Calculated properties

* zinc cadmium telluride (ZnCd3Te4) in P-43m, No. 215: GGA-PBEsol density ρ 5.810 g/cm3, average nearest-neighbor distance 2.710 Å, lattice constant a 6.390 Å, mean interatomic distance between zinc and its 4 nearest neighbouring atoms 2.651 Å, mean interatomic distance between cadmium and its 4 nearest neighbouring atoms 2.808 Å
* scandium aluminum indium nitride (Sc2AlIn3N6) in P1, No. 1: GGA-PBE density ρ 5.188 g/cm3, average nearest-neighbor distance 2.037 Å, lattice constant a 6.019 Å, b-axis lattice constant 6.028 Å, length of lattice vector c 6.527 Å, mean interatomic distance between indium and its 4 nearest neighbouring atoms 2.184 Å
* strontium gallium vanadium oxide (Sr2GaVO6) in Fm-3m, No. 225: GGA-PBEsol density ρ 5.740 g/cm3, average nearest-neighbor distance 2.051 Å, lattice constant a 7.683 Å, mean interatomic distance between strontium and its 12 nearest neighbouring atoms 2.717 Å
* BaCaHfTiO6 in I-4, No. 82: DFT-LDA density ρ 6.698 g/cm3, average nearest-neighbor distance 2.088 Å, mean interatomic distance between titanium and its 6 nearest neighbouring atoms 1.957 Å, mean interatomic distance between hafnium and its 6 nearest neighbouring atoms 2.056 Å
* GdCoNi4 in Cmmm: GGA-PBEsol density ρ 9.490 g/cm3, average nearest-neighbor distance 2.450 Å, lattice constant a 4.883 Å, b-axis lattice constant 8.274 Å, length of lattice vector c 3.906 Å, mean interatomic distance between cobalt and its 6 nearest neighbouring atoms 2.381 Å
* AlNbO4 in Cmc21: GGA-PBE density ρ 4.135 g/cm3, average nearest-neighbor distance 1.842 Å, lattice constant a 3.591 Å, b-axis lattice constant 16.26 Å, length of lattice vector c 5.060 Å, mean interatomic distance between niobium and its 5 nearest neighbouring atoms 1.964 Å
* calcium zinc cadmium oxide (Ca2ZnCdO4) in P-42m, No. 111: GGA-PBE density ρ 4.177 g/cm3, average nearest-neighbor distance 2.113 Å, lattice constant a 5.190 Å, length of lattice vector c 4.751 Å, mean interatomic distance between cadmium and its 4 nearest neighbouring atoms 2.232 Å, mean interatomic distance between calcium and its 4 nearest neighbouring atoms 2.245 Å
* MgCdZn2O4 in Amm2: GGA-PBE density ρ 4.905 g/cm3, average nearest-neighbor distance 2.015 Å, lattice constant a 3.355 Å, b-axis lattice constant 7.994 Å, length of lattice vector c 8.369 Å, mean interatomic distance between magnesium and its 4 nearest neighbouring atoms 2.019 Å